Compound & Symmetry & experimental value & Method & Formation enthalpy [eV atom⁻¹] \\
\hline
SnH6S2Cl6 & P321 & - & r²SCAN+rVV10 & -0.67 \\
Lu3CuO6 & P-1 & - & r²SCAN+U+rVV10 & -3.11 \\
Th7Rh3 & P63mc & formation enthalpy = -757.3 kJ/mol, or -0.7849 eV/atom (hexagonal, 298 K) & r2SCAN & -0.61 \\
LiNdO2 & P21/c & - & r2SCAN & -3.03 \\
VSbO5 & Cc & - & r²SCANh & -1.77 \\
chalcopyrite LiAlTe2 & - & - & HSEsol & -0.84 \\
Na2CdTeS & Ima2 & - & r2SCAN & -0.96 \\
Na2Ga2GeS6 & Fdd2 & - & r2SCAN & -0.97 \\